{"formula": "fluorinated α-phase Al₂O₃(0001) with 15.3 F per square nanometre", "case": "reaction AlI2* + F* + SiI4(g) → AlI3* + SiFI3(g) at a top Al atom (originally bonded to 3 O and 3 F), 1.37 nm² supercell", "xc": "ωB97M-V//r2SCAN+rVV10", "remark": "not checked against measurements", "energy of reaction for ligand uptake [eV]": 0.34}
{"formula": "fluorinated m-HfO₂(1̄11) with 18.3 F/nm²", "case": "reaction Hf* + F* + HCOOH(g) → Hf(HCOO)* + HF(g) at a top Hf atom (originally bonded to already come out onto the surface, 6.3 Å from its site, and has 6 F), reconstructed surface, 1.31 nm² cell", "xc": "r2SCAN+rVV10", "remark": "not checked against measurements; the surface has many rebuilt forms, and lower ones may exist; the surface is metastable, as it has a lower form", "energy of reaction for ligand uptake [eV]": -0.08}
{"formula": "α-AlF₃(011̄2) with a single AlF₃ ad-unit", "case": "reaction Al* + F* + HCOOH(g) → Al(HCOO)* + HF(g) at the added Al atom (originally bonded to 5 F), 1.92 nm² supercell", "xc": "r2SCAN+rVV10", "remark": "not checked against measurements; a state may be metastable", "energy of reaction for ligand uptake [eV]": -0.23}
{"formula": "NiCl₂(101̄4) surface", "case": "reaction Ni* + Cl* + Hdmae(g) → Ni(dmae)* + HCl(g) (dmae = 2-dimethylaminoethoxide) at a top Ni atom (originally bonded to 5 Cl), 1.44 nm² supercell", "xc": "RPBE//r2SCAN+rVV10", "remark": "not checked against measurements", "energy of reaction for ligand uptake [eV]": 0.30}
{"formula": "ZrF₄(100) in the β phase", "case": "reaction Zr(acac)2* + F* + Sn(acac)2(g) → Zr(acac)3* + SnF(acac)(g) at a top Zr atom (originally bonded to 6 F), 1.54 nm² supercell", "xc": "r2SCAN+rVV10", "remark": "not checked against measurements; a state may be metastable; crowded by its periodic images", "energy of reaction for ligand uptake [eV]": 0.05}
{"formula": "LaF₃(0001) surface", "case": "reaction La(acac)* + F* + Hacac(g) → La(acac)2* + HF(g) at a top La atom (originally bonded to 9 F), 1.33 nm² supercell", "xc": "rev-vdW-DF2//r2SCAN+rVV10", "remark": "not checked against measurements; a state may be metastable", "energy of reaction for ligand uptake [eV]": 0.20}
{"formula": "fluorinated β-Ga₂O₃(010) with 11.6 F/nm²", "case": "reaction Ga(CH3)2* + F* + Al(CH3)3(g) → Ga(CH3)3* + AlF(CH3)2(g) at a top Ga atom (originally bonded to 3 F and 2 O), 1.37 nm² supercell", "xc": "r2SCAN+rVV10", "remark": "not checked against measurements; a state may be metastable; the surface is metastable, as it has a lower form", "energy of reaction for ligand uptake [eV]": -0.16}
{"formula": "fivefold-coordinated site on GaF₃(011̄2)", "case": "reaction Ga* + F* + Sn(acac)2(g) → Ga(acac)* + SnF(acac)(g) at a top Ga atom (originally bonded to 5 F), 2.01 nm² supercell", "xc": "r2SCAN+rVV10", "remark": "not checked against measurements", "energy of reaction for ligand uptake [eV]": -1.46}
{"formula": "bare rutile TiO2(110)", "case": "reaction Ti(CH3COO)2* + CH3COOH(g) → Ti(CH3COO)3* + H* (on O) at a top Ti atom (originally bonded to 5 O), 1.15 nm² cell", "xc": "r2SCAN+rVV10", "remark": "not checked against measurements; a state may be metastable; sensitive to the slab's thickness", "energy of reaction for ligand uptake [eV]": -0.72}
{"formula": "HfF₄(100) surface with one added formula unit of HfF₄", "case": "reaction Hf* + F* + SiI4(g) → HfI* + SiFI3(g) at the added Hf atom (originally bonded to 6 F), 1.52 nm² supercell", "xc": "HSE06-D3(BJ)//r2SCAN+rVV10", "remark": "not checked against measurements", "energy of reaction for ligand uptake [eV]": -0.25}
{"formula": "surface-fluorinated wurtzite ZnO(101̄0), θ(F) = 11.9 nm⁻²", "case": "reaction Zn* + F* + iPrOH(g) → Zn(OiPr)* + HF(g) at a top Zn atom (originally bonded to 4 F and 1 O), 1.34 nm² supercell", "xc": "rev-vdW-DF2//r2SCAN+rVV10", "remark": "not checked against measurements; the surface is metastable, as it has a lower form", "energy of reaction for ligand uptake [eV]": -0.29}
{"formula": "β-ZrF4(100) with one added ZrF4 unit", "case": "reaction Zr(C2H5)2* + F* + C2H6(g) → Zr(C2H5)3* + HF(g) at the added Zr atom (originally bonded to 6 F), 1.54 nm² cell", "xc": "RPBE//r2SCAN+rVV10", "remark": "not checked against measurements", "energy of reaction for ligand uptake [eV]": 2.38}
{"formula": "ScF3(100) at its fivefold site", "case": "reaction ScBr* + F* + HBr(g) → ScBr2* + HF(g) at a top Sc atom (originally bonded to 5 F), 1.62 nm² cell", "xc": "RPBE//r2SCAN+rVV10", "remark": "not checked against measurements; a state may be metastable", "energy of reaction for ligand uptake [eV]": 0.66}
{"formula": "CdF₂(111) surface", "case": "reaction Cd* + F* + HCl(g) → CdCl* + HF(g) at a top Cd atom (originally bonded to 7 F), 1.50 nm² supercell", "xc": "ωB97M-V//r2SCAN+rVV10", "remark": "not checked against measurements", "energy of reaction for ligand uptake [eV]": -0.76}
{"formula": "fluorinated m-ZrO₂(1̄11) with 18.0 F/nm²", "case": "reaction Zr(acac)2* + F* + Sn(acac)2(g) → Zr(acac)3* + SnF(acac)(g) at a top Zr atom (originally bonded to already come out onto the surface, 6.4 Å from its site, and has 6 F), reconstructed surface, 1.33 nm² cell", "xc": "ωB97M-V//r2SCAN+rVV10", "remark": "not checked against measurements; crowded by its periodic images; includes a rearrangement of the surface; the surface has many rebuilt forms, and lower ones may exist; the surface is metastable, as it has a lower form", "energy of reaction for ligand uptake [eV]": -0.27}
{"formula": "amorphous form of HfOF₂", "case": "reaction Hf(hfac)* + F* + Hhfac(g) → Hf(hfac)2* + HF(g) at a top Hf atom (originally bonded to 6 F), 1.39 nm² supercell", "xc": "HSE06-D3(BJ)//r2SCAN+rVV10", "remark": "not checked against measurements; a state may be metastable; crowded by its periodic images; one site of one small amorphous model", "energy of reaction for ligand uptake [eV]": -0.16}
{"formula": "MgCl2(10-14)", "case": "reaction Mg(NH3)* + NH3(g) → Mg(NH3)2* at a top Mg atom (originally bonded to 5 Cl), 1.56 nm² cell", "xc": "ωB97M-V//r2SCAN+rVV10", "remark": "not checked against measurements; a state may be metastable", "energy of reaction for ligand uptake [eV]": -0.71}
{"formula": "CoCl₂(101̄4) surface with one added formula unit of CoCl₂", "case": "reaction Co* + pyridine(g) → Co(py)* (py = pyridine) at the added Co atom (originally bonded to 4 Cl), 1.49 nm² supercell", "xc": "rev-vdW-DF2//r2SCAN+rVV10", "remark": "not checked against measurements", "energy of reaction for ligand uptake [eV]": -1.93}